DFT results

- wurtzite gallium mononitride (space group P6_3mc), pair made of Ca incorporated on the Ga sublattice and F incorporated on the N sublattice, defect charge of +1: r²SCAN (remark: such values missed their lab check, which had only other elements) initial-state Ga 2p core-level binding-energy shift relative to the perfect crystal, averaged over 3 atoms 2.6 Å from the defect center 1.28 eV, initial-state Ga 2p core-level binding-energy shift relative to the perfect crystal, averaged over 2 atoms 3.5 Å from the defect center 0.18 eV
- beta-gallia, pair made of Ti incorporated on the Ga sublattice and an O interstitial, q = -1, 6-fold coordinated Ga site, host Ga–O bond lengths 1.94–2.07 Å: r²SCAN (remark: such values missed their lab check, which had only other elements) initial-state Ga 2p core-level binding-energy shift relative to the perfect crystal, averaged over 2 atoms 2.3 Å from the defect center -0.85 eV, initial-state ΔBE(Ga 2p) vs. defect-free crystal (single atom at r = 2.8 Å from defect center) -0.21 eV, initial-state ΔBE(Ga 2p) vs. defect-free crystal (single atom at r = 3.5 Å from defect center) -0.60 eV, initial-state ΔBE(Ga 2p) vs. defect-free crystal (single atom at r = 3.9 Å from defect center) -0.29 eV